Simulation summary

- TiSc₂SiO₇ in Cm: PBEsol mean distance from Si to its 4 nearest neighbours 1.649 Å, mean distance from Ti to its 4 nearest neighbours 1.823 Å
- ordered Sn₀.₂₅Si₀.₇₅ in P3m1, (11-20)-oriented surface, 4.0 Å slab, dangling bonds saturated with H: r²SCAN ionization energy 5.7 eV
- zinc metasilicate in C2/m: PBEsol mean electron mass 0.33 m_e
- Al₃Cu₂Ir in Cmmm: LDA density of states within about 0.4 eV of the Fermi level 0.250 states/eV per atom
- Ag₃Ca₃P₂As in P-62m: PBE (remark: doubtful: it includes the strain energy of another functional's geometry) energy of formation -0.8 eV/atom
- ordered In₀.₆Ga₀.₂Al₀.₂As in Cm, neutral As vacancy (V_As) (next to 1 Al and 3 In), 30-atom host supercell: PBEsol computed gap between filled and empty levels 0.000 eV
- VNb₃N₄ in P-6m2: SevenNet-l3i5 (machine-learned potential) volume 10 Å³/atom
- CuIn2Al3O8 in P1, Sn substituting for In (site 2 of 2), 1 in 4: PET-OMat-S (machine-learned potential) substitution energy 1.1 eV
- NiFe, (101) film, about 10 Å thick ({111} on the underlying cubic axes), with Al for the outermost Fe: PBEsol density of states within about 0.2 eV of the Fermi level 0.713 states/eV per atom, spin polarisation near the Fermi level -25.70 %, largest spin moment on one atom 2.492 μB
- Mg2Zn2TeSe3 in Fmm2: PBE lattice constant a 8.435 Å, lattice constant b 8.474 Å, lattice constant c 12.00 Å
- hexagonal GaTe in P63/mmc, sheet, 1 layer: rev-vdW-DF2 mean distance to the nearest neighbour 2.570 Å, height between the outermost atoms 5.013 Å, lattice constant a 4.098 Å
- PtCoGeSi in Pmc2₁, (010)-oriented surface, slab thickness = 12.1 Å: r²SCAN density of states within about 0.2 eV of the Fermi level 0.323 states/eV per atom
- ordered WS₀.₅Se₁.₅ in C2/m, Cl replacing Se (Cl_Se) (site 2 of 3), 8.33% Cl substitution: PBE computed widest gap near the Fermi level 0.690 eV, computed gap between filled and empty levels 0.000 eV
- Sc3Al in P63/mmc: r²SCAN density of states within about 0.4 eV of the Fermi level 1.235 states/eV per atom
- orthorhombic OsB2 in Pmmn: PBEsol (remark: doubtful: it includes the strain energy of another functional's geometry) energy of formation -0.2 eV/atom
- Co₉Ta₂Ti in P3m1, Ru replacing Co (Ru_Co) (site 1 of 5), 11.1% Ru substitution: PBE density of states within about 0.4 eV of the Fermi level 1.273 states/eV per atom, spin polarisation near the Fermi level -10.89 %, net spin moment of the cell 1.286 μB, largest spin moment on one atom 1.439 μB